{"formula": "Zr2OCl", "sg": "P-3m1", "xc": "r2SCAN+rVV10", "net magnetic moment μ [μ_B/atom]": 0.08}
{"formula": "Tl2Mg3Te4", "sg": "Ibam, No. 72", "xc": "r2SCAN+rVV10", "mass density [g/cm³]": 5.50, "cohesive energy of the solid [eV per atom]": 2.99}
{"formula": "BaMgIn", "sg": "Pnma, No. 62", "xc": "PBE", "E_f [eV per atom]": -0.33}
{"formula": "Lu2ZnS4", "sg": "Fd-3m, No. 227", "xc": "r2SCAN", "net magnetic moment μ [μ_B/atom]": 0.00}
{"formula": "Cs3Cu2(ClO4)Cl6", "sg": "Cm, No. 8", "xc": "r2SCAN", "E_f [eV per atom]": -1.12}
{"formula": "GdAuGa", "sg": "Imm2", "xc": "r2SCAN", "average volume per atom [Å³ per atom]": 21.0}
{"formula": "RbFeF4", "sg": "P4/mbm, No. 127", "xc": "r2SCAN+U fit to orders", "magnon bandwidth W from a fit to the energies of magnetic configurations [meV]": 37, "θCW (fit to energies of magnetic configurations) [K]": -371, "magnon velocity from energy mapping [km s⁻¹]": 14.8, "MFA antiferromagnetic transition temperature T_N by energy-mapping analysis [K]": 357}
{"formula": "RbCa2InI6", "sg": "Pmn21", "xc": "HSE06", "calculated VBM–CBM gap [eV]": 3.83}
{"formula": "Co2V3O5(OH)3", "sg": "R3, No. 146", "xc": "r2SCAN", "average volume per atom [Å³ per atom]": 9.3}
{"formula": "RbLaTe4", "sg": "P4/nbm, No. 125", "case": "gap: HSE06, wavelength: 589, thickness: 500", "xc": "r2SCAN+rVV10 with independent particles and HSE06's gap, at long wavelengths", "long-wavelength refractive index (IPA)": 2.88, "IPA birefringence Δn(0) in the static limit": 0.754}
{"formula": "EuPtSi", "sg": "Pnma, No. 62", "xc": "r2SCAN", "E_f [eV per atom]": -1.00}
{"formula": "Li3Ni2Ga3O8", "sg": "R-3m, No. 166", "case": "transition: Curie", "xc": "r2SCAN linear response", "Curie-Weiss temperature from linear response [K]": -630, "magnon bandwidth from linear-response theory [meV]": 184}